Simulation summary

Within binary-encounter-Bethe (BEB) theory on G0W0 levels//ωB97X-D3(BJ), gaseous GeCl(NH2)3 (name: triaminochlorogermane) (remark: not checked against measurements) is found to have a total electron-impact ionization cross section at 12 eV of 0.578 Å², a total electron-impact ionization cross section at 15 eV of 2.32 Å², a total electron-impact ionization cross section at 20 eV of 5.59 Å², a total electron-impact ionization cross section at 30 eV of 10.3 Å², a total electron-impact ionization cross section at 50 eV of 14.2 Å² and a total electron-impact ionization cross section at 70 eV of 14.9 Å².